Computed values

Crystal  Space group  System  Method  Remark  Electron affinity χ [eV]
cadmium germanium nitride  -  (010)-oriented film, ~14 Å thick, indexed on the ordered crystal's axes  vdW-DF3-opt2  -  5.13
Cu2NiO3  Pmmn  (100) surface, 3.9 Å film  HSE06  not the ground state  4.00